Simulation summary

TM run on wurtzite-derived Mg2PN3, Mn-for-Mg substitution, 1 of 16 replaced finished: net spin magnetic moment per cell = 5 Bohr magnetons, largest atomic spin magnetic moment = 4.262 Bohr magnetons